Crystal  Space group  System  Theory  Calculated band gap [eV]
CdZnS2 (11-20) surface  R3m, rhombohedral  5.9 Å film  HSE06@PBE  3.03